First-principles data

[r2SCAN meta-GGA] non-crystalline In-Zn oxide of metal composition In:Zn = 1:1, In atom (bonded to 5 O; 2.59 Å from the defect) at interstitial H (charge -1; as a hydroxyl; nearest metals Zn at 2.5 Å, In at 2.6 Å, In at 2.8 Å, Zn at 2.8 Å and In at 3.5 Å) (remark: not checked against measurements; a learned potential made the glass; it may ionize in a larger cell; metals trap two of the electrons, and in HSE06 such forms are almost never as stable as charge +1; includes a lasting rearrangement of the glass; without the cell's charged background, about 0.2 eV higher per unit of positive charge; with the core hole its sign may differ): ΔE_B(In 1s, initial state) with respect to the pristine-film In average = 0.22 eV, initial-state In 1s core-level shift (CLS) from the same atom's binding energy in the pristine structure = 0.32 eV
[PBE0-D3(BJ)/SMD//B3LYP-D4] Ge-Ge bond cleavage in Ge(GeH3)(OH)2-GeH3 (a cluster model of germanium) by HF2⁻ in aqueous solution, explicit solvation by 4 further H2O, 1 mol dm⁻³ etchant, direct mechanism involving no adduct, as an alternative to the lowest route found (remark: this method missed its lab check; ωB97M-V's barriers for Ge and SiGe are far above those from measured etch rates): ΔG‡(25 °C, largest rise from reactants or any earlier minimum) = 113.0 kJ/mol
[r2SCAN-D4/SMD//B3LYP-D4] breaking of the Si-B bond in SiF3-BH3⁻ by OH⁻ in aqueous solution, with the anion as a cluster model of boron-doped silicon, extra explicit waters: 3, etchant: 1 M, mechanism: associative (remark: this method missed its lab check; continuum solvation is poor at so high a charge): Gibbs energy ΔG at 25 °C of the third intermediate (an adduct) referenced to infinitely separated reactants = -5.4 kJ/mol, relative Gibbs energy of the post-reaction complex (25 °C, separated reactants as zero) = -109.5 kJ/mol
[r2SCAN ΔSCF on r2SCAN+rVV10 geometries] (101) face of alpha-cristobalite SiO2 carrying 4.9 hydroxyls per square nanometre as single silanols, surface O atom (bonded to Si, and to Sb of the adsorbate; 0.4 Å below the adsorbate-free surface's top heavy atom) beside the adsorbed product of the step O-Sb(OEt)2* + H → O-Sb(OEt)(OCHMe)* + H2 (earlier: Sb(OEt)3 binds at O-H and loses OEt as EtOH), 0.61 nm⁻² coverage (remark: its lab check passed, but had no case like this; the product may have lower forms; less sure, as electrons probably drifted into a level that the hole pulls down): O 1s BE (vs. E_vac of the adsorbate-free surface, one-point calibration to experiment) = 537.02 eV, E_B(O 1s) − E_B(substrate O 1s) = -0.95 eV, core-hole screening contribution to the O 1s BE shift relative to the substrate signal = -0.65 eV
[r2SCAN+rVV10] a free-standing (010) film of 6 cation layers cut from polar orthorhombic (Pca21) ZrO2, polar axis c, with 1 HCl taken up on each face per 27 Å² cell (remark: not checked against measurements; the bare film is only metastable): ΔE_ads per HCl vs. the bare slab (exothermic if negative) = -2.195 eV
[r2SCAN+rVV10] CoCp(CO)2 adsorbed on bare rutile TiO2(110), undissociated, 0.87 molecules/nm²: Bader charge on the adsorbate (net, positive for electron loss) = 0.06 e, adsorption-induced change in vacuum level, ΔE_vac = -0.96 eV
[PBEsol on HSE06 geometries] HfSiO4 on Si(001), O vacancy (charge 0; 2.8 Å into the amorphous HfSiO4 from the interface; nearest its centre are O at 1.2 Å, Hf at 2.0 Å and O at 2.7 Å) in a stack (remark: atoms' shifts narrowly missed their lab check; one small model of the interface; includes a wider rearrangement of the stack; atoms move off their sites): defect-induced initial-state O 1s core-level shift for one atom 3.1 Å from the defect center = 0.01 eV, defect-induced initial-state Si 2p core-level shift for one atom 3.3 Å from the defect center = 0.00 eV, defect-induced initial-state Si 2p core-level shift for one atom 3.4 Å from the defect center = -0.91 eV, defect-induced initial-state O 1s core-level shift for one atom 3.4 Å from the defect center = -0.42 eV, defect-induced initial-state O 1s core-level shift for one atom 3.5 Å from the defect center = -0.30 eV, defect-induced initial-state Si 2p core-level shift for one atom 3.5 Å from the defect center = -0.30 eV
[r2SCAN meta-GGA] non-crystalline Ga-Zn oxide of metal composition Ga:Zn = 5:1, O atom (neighbours Ga at 1.86 Å (which has 4 O), Ga at 1.89 Å (3 O), Ga at 2.15 Å (5 O); 3.18 Å from the defect) at an O vacancy holding one H (charge -1; as H on metal; the missing O was bonded to 3 Ga and 1 Zn; nearest metals Ga at 1.6 Å, Ga at 1.7 Å, Ga at 2.3 Å, Zn at 2.6 Å and Ga at 3.4 Å) (remark: not checked against measurements; a learned potential made the glass; metals trap two of the electrons; without the cell's charged background, about 0.2 eV higher per unit of positive charge; with the core hole its sign may differ): ΔE_B(O 1s, initial state) with respect to the pristine-film O average = -0.68 eV, initial-state O 1s core-level shift (CLS) from the same atom's binding energy in the pristine structure = -0.42 eV
[HSE06 ΔSCF on r2SCAN+rVV10 geometries] bare, unpassivated amorphous InGaZnO4, N atom (in C4H12HfN2; bonded to 2 C and Hf) of the adsorbed product of the step Hf(NMe2)3* → Hf(NMe2)2* + NMe2* (earlier: Hf(NMe2)4 dissociates at its bond to NMe2), 0.86 nm⁻² coverage (remark: not checked against measurements; one small patch, and a learned potential made the glass; the product may have lower forms): N 1s core-electron binding energy shift (ΔCEBE) relative to N coordinated by 2 C and one Hf in the free TDMAH molecule = 0.16 eV
[GGA-PBEsol] Ca-substituted Ruddlesden-Popper Sr4Ti3O10 (1 Ca on Sr sites per 2 f.u.), stress-free, space group P1, the ideal Ruddlesden-Popper cell's axes a ≤ b (remark: not checked against measurements; the cell is polar, so this may be a frozen ferroelectric's response; includes local shifts around the defects): polarization estimated from nominal ionic charges = 4.6 μC/cm²
[r2SCAN on r2SCAN+rVV10 geometries] clean (111) surface of platinum, surface Pt atom (bonded to 9 Pt, and to Hf of the adsorbate; 0.1 Å above the adsorbate-free surface's top heavy atom; one of 2 alike) beside intact adsorbed Hf(NMe2)4, 0.94 nm⁻² coverage: ground-state partial charge on Pt from Bader analysis = -0.29 e, Bader charge of Pt with the core hole (hole charge included) = -0.19 e
[r2SCAN+rVV10] clean 2×1-reconstructed Ge(001) surface, band of the symmetric B-H stretch of BH2 bonded to two Ge (one mode per cell) at the reacting site after the step BH3(g) → BH2* + H* (at the two atoms of one dimer (bare Ge and bare Ge)), 2.6 nm² per periodic cell (remark: other bonds also changed, which the equation doesn't show; the product may have lower forms): ν̃_harm = 2488 cm^-1, fundamental frequency in the Morse oscillator model = 2383 cm^-1, harmonic vibrational frequency upon H-to-D isotopic substitution = 1796 cm^-1
[HSE06-D3(BJ) on r2SCAN+rVV10 geometries] bilayer of GaSe-type GaInS2 (S-In-Ga-S from the bottom) on SnS2 in AbC CbbC stacking, stacking listed bottom to top, anions in uppercase, layers strained to a common in-plane lattice constant (remark: not checked against measurements): electrostatic potential jump from the vacuum below to the vacuum above = 434.8 mV
[LAK on r2SCAN geometries] non-crystalline In-Ga oxide of metal composition In:Ga = 3:1, O atom (bonded to 3 In; to 3 In and 1 Ga without the defect; 1.70 Å from the defect) at an O vacancy (charge +2; the missing O was bonded to 4 In; nearest metals In at 2.1 Å, In at 2.2 Å, In at 2.4 Å, In at 2.6 Å and In at 3.5 Å) (remark: such values missed their lab check; a learned potential made the glass; the structure isn't a minimum in HSE06): ¹⁷O NMR quadrupolar coupling parameter C_Q = 4.59 MHz
[r2SCAN meta-GGA] polar orthorhombic (Pca21) ZrO2 with La on 6.25% of the cation sites and compensating vacancies on 1.56% of the O sites, clamped to the polar phase's (111) plane at -3% biaxial strain, in its own lowest orientation, one quasi-random Zr30La2O63 cell (remark: not checked against measurements): shortest pseudocubic lattice parameter = 5.079 angstrom, length of the middle pseudocubic axis = 5.121 angstrom, longest cell edge in the pseudocubic setting = 5.254 angstrom
[r2SCAN on HSE06 geometries] C [Fd-3m], W on C's site, charge +1, spin 1/2, about D2d symmetry, nucleus: C with 4 C at 1.54 to 1.56 Å, 2.96 Å from the atom with the most spin, mean of 8 alike (remark: in a test radical the isotropic part was over 25% off the all-electron value): isotropic ¹³C hyperfine coupling constant = 1.20 MHz, b(¹³C) (where A∥ = a + 2b) = 0.72 MHz
[PBEsol on HSE06 geometries] diamond cubic elemental silicon [Fd-3m], As–Se defect pair (AsSi–SeSi), charge 0, spin 1/2, about C3v symmetry, nucleus: Si with 4 Si at 2.34 to 2.36 Å, 5.8 Å from the atom with the most spin, mean of 3 alike (remark: probably depends on the cell's size; the isotropic part lacks core polarization): isotropic part of the ²⁹Si hyperfine tensor = -18.7 MHz, A_dip(²⁹Si) (A∥ = A_iso + 2A_dip) = -0.45 MHz
[HSE06 on r2SCAN geometries] ZnO [P63mc], interstitial Cu at the threading mixed (a+c) dislocation, Burgers vector 1/3⟨11-23⟩, line along [0001], glide plane (1-100), lowest core structure found, one defect per 10.4 Å of line (remark: the same calculation in r2SCAN missed its lab check in Si; may not be converged with the cell's size): binding energy to the dislocation in charge state +1 (positive = attractive) = 1.74 eV
[binary-encounter-Bethe (BEB) theory on G0W0 levels//ωB97X-D3(BJ)] gaseous GeCl4(py), name: tetrachloro(pyridine)germanium (remark: this method missed its lab check): maximum total electron ionization cross section σ_max = 30.0 Å²
[r2SCAN meta-GGA] 4H-SiC [P63mc], Si on C's site next to a vacancy of C, 4H polytype, charge +1, C1 symmetry, local vibrational mode: the highest of 2, in a phonon gap: KE(defect Si)/KE(mode) = 0.43, E_kin(atom)/E_kin(mode) for Si at 2.16 Å from the defect's Si (higher ratio of 2 such atoms) = 0.24, mode KE fraction on a Si neighbor at 2.16 Å from the defect Si (lower value of 2 such neighbors) = 0.16, polar angle θ of the displacement relative to c (defect Si) = 27 °
[r2SCAN+rVV10] Cr/Al(100) (single adatom): shortest distance to an Al atom at the most stable adsorption site = 2.65 angstrom, adatom z coordinate at its ground-state site, with the clean surface's topmost atom at z = 0 = 1.63 angstrom, abs(m_s) of the adatom from Hirshfeld partitioning, lowest-energy adsorption site = 4.33 μB
[r2SCAN+rVV10] free-standing (001) slab of tetragonal (P42/nmc) Hf0.5Zr0.5O2 with 8 cation layers, 2 H2O adsorbed on each side of the slab per 26 Å² cell, Hf and Zr on alternating planes, indexed to a 3.6 × 3.6 × 5.2 Å bulk cell (remark: not checked against measurements; it may have no barrier to the lower form; sensitive to the arrangement of H; only metastable): bulk-referenced out-of-plane strain between cation planes 7 and 8 (labeled from the higher-vacuum-level side) = 0.1 %
[HSE06 on r2SCAN+rVV10 geometries] monoclinic (P21/c) Hf0.5Zr0.5O2 with N on 3.12% of the anion sites and compensating vacancies on 1.56% of the O sites, clamped to the polar phase's (001) plane at 0% biaxial strain, in its own lowest orientation, one quasi-random Hf16Zr16O61N2 cell (remark: not checked against measurements): highest occupied state relative to that of the polar Pca2_1 film (anion alignment) = -0.08 eV, conduction band edge relative to that of the polar Pca21 film, with levels aligned at the anions = 0.22 eV
[ωB97M-V/C-PCM//B3LYP-D4] the aqueous cleavage of the Hf-O bond of Hf(OH)2F-OHf(OH)3 (a cluster model of HfO2) by H3PO4, 3 further explicit waters, etchant at 1 mol/L, a path on which the metal first binds the new group (remark: this method missed its lab check; includes the metal's uptake of water; the metal may hold too few waters; forms with a further bridge, which can be much lower, were left out): relative Gibbs energy of the post-reaction complex (25 °C, separated reactants as zero) = -164.5 kJ/mol
[rev-vdW-DF2] bare Ir(111), ordered monolayer of the alcohol C12H26O (R-OH → RO* + ½ H2, R = dodecyl) (remark: this kind of calculation missed its lab check): grafting density giving the lowest per-molecule energy (of 3.93, 4.49 and 5.24) = 3.93 molecules/nm²
[r2SCAN+rVV10] OH-terminated α-Al2O3(1-102) with terminal and bridging OH densities of 4.1 and 4.1 nm⁻², respectively, Cl atom (bonded to Al of the surface; accepting 2 H bonds from O) of reacted SiH2Cl2 (split into ClH2Si (on O) and Cl (on Al)), 0.82 nm⁻² coverage (remark: other products may be lower): d(Cl–Al_surf) = 2.35 angstrom, minimum H-to-acceptor distance in H-bonds accepted from oxygen donors = 1.77 angstrom, height along the surface normal, measured from the adsorbate-free slab's topmost heavy atom = 0.7 angstrom
[ωB97M-V/C-PCM//B3LYP-D4] aqueous H3PO4 etching of the Si–O bond of Si(OH)3-OC2H5 (cluster model of deposited SiO2), extra explicit waters: 3, etchant: 1 M, mechanism: associative (remark: this method missed its lab check): Gibbs free energy of the reactant complex relative to the separated reactants at 25 °C = 5.0 kJ/mol, G(TS1) − G(separated reactants) for Si–O bond formation with H transfer at 25 °C = 58.4 kJ/mol, Gibbs free energy of the intermediate (adduct) relative to the separated reactants at 25 °C = 45.6 kJ/mol, G_rel(TS2) at 25 °C (Si–O bond rupture, isolated reactants = 0) = 62.0 kJ/mol, relative Gibbs energy of the post-reaction complex (25 °C, separated reactants as zero) = 10.4 kJ/mol
[optB88-vdW//rev-vdW-DF2] Ru(acac)2(CO)2 adsorbed on Ru(0001) precovered with 5.7 CO per nm², 1.59 nm² cell, acac: acetylacetonate (remark: the same calculation in rev-vdW-DF2 missed its lab check on clean surfaces): chemisorption or physisorption energy (negative if bound) = -2.66 eV, coverage-induced change in adsorption energy from the clean surface (positive if weaker) = 0.10 eV
[r2SCAN+rVV10] Cl/Ta(110) with 1.1 Cl atoms nm⁻² adsorbed on the originally clean surface, 0.92 nm² slab cell (remark: from a provisional projection): mean Cl-Ta ICOHP for added Cl bonded to 3 Ta = -2.42 eV, ICOBI bond index of the Cl–Ta bonds, averaged over added Cl with Ta coordination number 3 = 0.33
[r2SCAN + one-dimensional multiphonon theory with HSE06 coupling] cubic indium monophosphide [F-43m], Rh dopant on an In site (RhIn), spin-polarized, total moment 2 μB at charge state 0 and 3 μB at charge state -1 (remark: the spin is unsure; from an extrapolated curve; other routes probably dominate; such values missed their lab check badly, and real capture can be far faster): direct MPE hole capture cross section at 300 K (initial charge -1) = 5.9e-20 cm²
[HISS] an O vacancy near the interface of nitrided SiO2 on 4H-SiC(11-20), 3.4 Å into the amorphous SiO2 from interface 1, at a site bonded to 2 Si (remark: one site in one model; the same calculation in HSE06 missed its lab check): spacing of the (q/q−1) and (q+1/q) charge transition levels, U_eff = ε(q/q−1) − ε(q+1/q), at q = +1 = -1.15 eV
[r2SCAN+rVV10] polar Pca2₁ phase of HfO2 with 3.12 cat.% Ba and 6.25 cat.% Ta, σ = 0, Hf29Ta2BaO64 SQS (one configuration), lowest path found for P reversal of 32 f.u., no constraint on the path: V‡ per cation site = 33.47 Å^3, computed energy gap (at the transition state) = 4.05 eV